LAK on r2SCAN geometries run on amorphous In-Ga oxide (In:Ga = 3:1), O atom (bonded to 2 In and 1 Ga; 3.36 Å from the defect) at interstitial H (charge -1; as a hydroxyl; nearest metals Ga at 2.4 Å, In at 2.4 Å, In at 2.5 Å, In at 2.7 Å and In at 3.5 Å) (remark: such values missed their lab check; a learned potential made the glass; metals trap two of the electrons, and in HSE06 such forms are almost never as stable as charge +1; includes a lasting rearrangement of the glass) finished: nuclear quadrupole coupling constant C_Q of ¹⁷O = 3.97 MHz
r²SCAN run on AlN (aluminum nitride), Zn-Zr pair (Zn_Al–Zr_Al), charge 0 (remark: such values missed their lab check, which had only other elements) finished: aluminum 2p initial-state core-level shift (CLS) in binding energy with respect to the pristine crystal, for the one atom with the lower value among 2 inequivalent types 3.9 Å from the center of the defect = -0.20 eV, initial-state chemical shift of the aluminum 2p binding energy, referenced to the perfect lattice, for the atom with the higher value of 2 distinct kinds lying 3.9 Å from the centre of the defect = 0.15 eV, initial-state Al 2p BE shift vs. the perfect crystal (avg. of 2 atoms, 4.1 Å from defect center) = -0.25 eV, initial-state Al 2p BE shift vs. the perfect crystal (avg. of 2 atoms, 4.4 Å from defect center) = -0.25 eV, initial-state Al 2p core-level shift ΔE_B with respect to the perfect crystal for the atom at 6.3 Å from the defect centre = 0.28 eV
r²SCAN run on RuAl in Pm-3m, Mn-O pair (Mn on Al's site and interstitial O), CsCl type structure, 108-site supercell, 1.95 Å apart, sharing no host neighbours, O beside 1 Al finished: relaxation volume change ΔV_rel on pairing = 0.8 Å3, maximum displacement d_max of the host atoms = 0.45 Å, net Bader charge of manganese = 0.76 e, shortest manganese-ruthenium distance = 2.47 Å, displacement of Mn from the ideal lattice site = 0.26 Å, net Bader charge of oxygen = -1.28 e
r²SCAN run on Ir in Fm-3m, cleavage through a sheet of Nb on Ir sites in the (111) plane, 3.91 Nb per nm² or 1 per 4 primitive cells of the plane, neutral cell, cut between atomic planes 2.22 Å apart, with Nb on the relaxed surface after cleaving finished: workfunction (of the face with Nb) = 5.23 eV
r2SCAN with a full core hole run on a-InZnO (In:Zn = 1:5), O atom (neighbours Zn at 1.99 Å (which has 5 O), Zn at 2.00 Å (4 O), Zn at 2.01 Å (4 O), Zn at 2.03 Å (4 O)), defect-free, quenched sample 3, 1 eV broadening, energy scale calibrated to ZnO's measured peak (remark: such values missed their lab check; a learned potential made the glass) finished: rising-edge energy at 0.25 Mb in the O K-edge absorption spectrum = 532.08 eV, intensity-weighted mean energy of the O K-edge absorption (528–548 eV) = 538.38 eV, O K-edge XAS peak position (1st of 3 peaks) = 536.7 eV, energy position of oxygen K-edge XANES peak 2 of 3 = 542.7 eV, energy of the 3rd of 3 absorption maxima at the oxygen K edge = 544.9 eV
r²SCAN run on amorphous In-Ga-Zn oxide (In:Ga:Zn = 1:1:4), O atom (bonded to 1 Ga and 2 Zn at 1.81 to 1.91 Å), defect-free, quenched sample 6 (remark: such values missed their lab check; a learned potential made the glass) finished: nuclear quadrupole coupling constant C_Q of ¹⁷O = 4.84 MHz, quadrupolar asymmetry parameter η_Q = 0.73
PBEsol at r2SCAN's lattice run on GaN (gallium(III) nitride), Fe-Be pair (Fe_Ga–Be_i), charge +2, Cs symmetry finished: average distance between the defect Be atom and 3 neighboring N atoms = 1.683 Å
r2SCAN ΔSCF run on cubic diamond (carbon), N-Sn pair (N_C–Sn_C), charge +1, atom: Sn with 6 C at 1.87 to 2.57 Å and 1 N at 1.91 Å, part of the defect (remark: such values missed their lab check, which had only other elements; one k-point can split like atoms by about 0.3 eV) finished: Sn 3d core-level shift with respect to Sn_C in the 0 charge state = 1.59 eV, initial-state contribution to the Sn 3d core-level shift relative to substitutional Sn on the C site in charge state 0 = 1.48 eV, final-state screening term in ΔE_B(Sn 3d) relative to Sn_C(q = 0) = 0.11 eV
r²SCAN run on Zr monovacancy in a-ZrB2, mean over sites (remark: not checked against measurements; a learned potential made the glass; sites were chosen for an easy hop of the host's atom) finished: vacancy migration barrier via a neighboring Zr atom = 1.30 eV
r2SCAN on HSE06 geometries run on alpha-aluminum oxide in #167, Mg-Mg pair (Mg_Al–Mg_Al), charge +1, spin 3/2, about C1 symmetry, nucleus: Al with 6 O at 1.83 to 2.01 Å, 1.83 Å from the atom with the most spin, mean of 2 alike (remark: the ground state is unsure) finished: ²⁷Al quadrupolar coupling constant = 3.58 MHz, integrated spin magnetization in the atom's Voronoi volume = -0.008 electrons
HSE run on N-on-C substitutional center near the interface of SiO2 with the polar basal planes of 4H-SiC, 3.9 Å into the 4H-SiC from interface 1, the Si face, (0001), of 4H-SiC against SiO2, at a site bonded to 4 Si (remark: one site in one model; a charge may be bound only by the small cell; this method missed its lab check) finished: Hubbard U of the defect level, U_eff, with q = 0 as the middle charge state = -0.20 eV
B3LYP-D4/C-PCM run on reaction of H3PO4 with Si(OH)F2–OSiH3 (model compound for SiO2) that cleaves the Si–O linkage in aqueous solution, 4 further explicit waters, etchant at 1 mol/L, associative path (remark: this method missed its lab check) finished: ΔG at 25 °C from the lower to the upper of the two points defining the ωB97M-V barrier = 42.1 kJ mol⁻¹